DFT results

With vdW-DF-cx, we obtain for TaVCr4Mo2 (space group P-4m2) a density of states within about 0.4 eV of the Fermi level of 0.629 states/eV per atom.
Calculations on a neutral tantalum-on-tungsten antisite defect in Ta3W2 (space group I4/mmm) (25 atoms per supercell) with hybrid DFT (HSE06) yield a density of states within about 0.4 eV of the Fermi level of 0.788 states/eV per atom.